First-principles data

Formula, System, Theory, Remark, "log10 of the reactive sticking probability at 300 °C, assuming no blocking by the layer"
H2O* → OH* + H* on Ir(211) at a MeCp precoverage of 1.6 nm⁻², simulation cell of 1.82 nm² in the surface plane, harmonic transition-state theory on optB88-vdW//rev-vdW-DF2, the same calculation in rev-vdW-DF2 missed its lab check on clean surfaces' barriers; any barrier to entering the layer is left out, -1.4